First-principles data

## ScInAlGaO6 (Cm)
SCAN results
remark: doubtful
orientationally averaged effective hole mass (harmonic average): 2.977 m₀

## Al₃GaInP₂As₃ (Cm, no. 8)
GGA-PBE results
orientationally averaged effective hole mass (harmonic average): 0.204 m₀
E_mix (ref. Ga₂Al₃P₂As₃ and In₂Al₃P₂As₃, both Cm): 0.356 meV per atom

## Sb₂SeTe₂ (R3m, no. 160), two-dimensional structure, layer count 1
r2SCAN+D4 results
orientationally averaged effective hole mass (harmonic average): 0.279 m₀

## AlScO3 (R32)
GGA-PBEsol results
remark: doubtful
orientationally averaged effective hole mass (harmonic average): 1.742 m₀

## HgZnMg₂SeTe₃ (Aem2, no. 39)
PBEsol+D3(BJ) results
orientationally averaged effective hole mass (harmonic average): 0.238 m₀

## Sn₄SrBa₃O₁₂ (P4̄2m, no. 111)
PW91 results
remark: doubtful
orientationally averaged effective hole mass (harmonic average): 1.342 m₀

## Cs4SnGeI11Cl (Cm)
r²SCAN results
remark: doubtful: the gap is so narrow that the bands may be inverted
orientationally averaged effective hole mass (harmonic average): 0.942 m₀

## alpha-ZrNI (Pmmn), sheet, 1 layer
PBE+D3(BJ) results
orientationally averaged effective hole mass (harmonic average): 0.312 m₀

## ZrSSe (C2/m, no. 12)
DFT-LDA results
orientationally averaged effective hole mass (harmonic average): 0.374 m₀

## Mg₂PbI₃Br₃ (Pm, no. 6)
TPSS results
orientationally averaged effective hole mass (harmonic average): 1.440 m₀

## WMoV₄O₁₆ (C2, no. 5)
GGA-PBEsol results
remark: doubtful: it relaxed to a cell whose proportions differ from the given one's by over 8%
orientationally averaged effective hole mass (harmonic average): 2.006 m₀
E_mix (ref. V₂WO₈ and V₂MoO₈, both Cmm2): 1.356 meV per atom

## Pb₃SnO₄ (I4mm, no. 107), two-dimensional structure, 2 monolayers
rev-vdW-DF2 results
orientationally averaged effective hole mass (harmonic average): 7.793 m₀

## NbTaLiNaO₆ (R3, no. 146)
DFT-LDA results
remark: doubtful
orientationally averaged effective hole mass (harmonic average): 2.568 m₀

## Pt₂SeSTe₂, two-dimensional structure
GLLB-SC results
orientationally averaged effective hole mass (harmonic average): 0.862 m₀

## zinc metastannate (C2/m, no. 12)
GGA-PBE results
remark: doubtful
orientationally averaged effective hole mass (harmonic average): 3.148 m₀

## PbSnSTe (R3m)
PW91 results
remark: doubtful: the gap is so narrow that the bands may be inverted
orientationally averaged effective hole mass (harmonic average): 0.100 m₀

## MoWTe₄ (Pmma, no. 51)
vdW-DF2 results
orientationally averaged effective hole mass (harmonic average): 1.438 m₀

## 1T-tin disulfide
DFT-LDA results
orientationally averaged effective hole mass (harmonic average): 0.624 m₀

## TiHfGeSiO₈ (Pm, no. 6)
r²SCAN results
orientationally averaged effective hole mass (harmonic average): 1.745 m₀
E_mix (ref. HfGe₂SiO₈ and HfTi₂SiO₈, both Pm): -2.054 meV per atom

## Sc2InGaAl4O12 (P1)
GGA-PBE results
remark: doubtful
orientationally averaged effective hole mass (harmonic average): 5.691 m₀

## TiHfS₄ (C2/c, no. 15), two-dimensional structure, layer count 1
r2SCAN+D3(BJ) results
orientationally averaged effective hole mass (harmonic average): 0.218 m₀

## Ga₄CdZnO₈ (F4̄3m, no. 216)
LDA (VWN) results
remark: doubtful
orientationally averaged effective hole mass (harmonic average): 2.045 m₀

## ZnMg₃SiGeO₈ (P3m1, no. 156)
PBEsol+D3(BJ) results
remark: doubtful
orientationally averaged effective hole mass (harmonic average): 1.569 m₀

## InAl₃Sc₆N₁₀ (Amm2, no. 38)
mBJ results
orientationally averaged effective hole mass (harmonic average): 0.544 m₀

## ZrHf₂S₆ (R3̄, no. 148)
PBE+D3(BJ) results
orientationally averaged effective hole mass (harmonic average): 0.651 m₀

## Sc2GaAl3N6 (C2/m)
GGA-PBE results
orientationally averaged effective hole mass (harmonic average): 0.503 m₀
modulus of rigidity (Hill average): 150.7 GPa
isotropic Young's modulus in the Voigt–Reuss–Hill (VRH) scheme: 368.0 GPa
frequency of the highest optical mode at Γ in the computed cell: 681.5 1/cm
E_mix (ref. ScAlN₂ and GaAlN₂, both R3̄m): 3.181 meV per atom

## OsSr₂H₆ (Fm3̄m, no. 225)
PW91 results
remark: doubtful
orientationally averaged effective hole mass (harmonic average): 5.086 m₀

## Mg4SSeTe2 (Pmm2)
LAK results
remark: doubtful
orientationally averaged effective hole mass (harmonic average): 0.733 m₀

## Al₂In₃P₅ (Imm2, no. 44)
GGA-PBE results
orientationally averaged effective hole mass (harmonic average): 0.419 m₀

## Zr₈N₈Cl₆IBr, two-dimensional structure
GGA-PBE results
orientationally averaged effective hole mass (harmonic average): 0.479 m₀

## SnGeSi2O8 (Imm2)
r²SCAN results
orientationally averaged effective hole mass (harmonic average): 1.354 m₀
frequency of the highest optical mode at Γ in the computed cell: 914.5 1/cm

## Zn₈Cd₂Te₃S₃Se₄ (Pm, no. 6)
GGA-PBE results
orientationally averaged effective hole mass (harmonic average): 0.379 m₀